Simulation summary

According to the filling of voids (a learned potential's choice of filling), η2-CuAl has an inserted Li per f.u. of 0.4.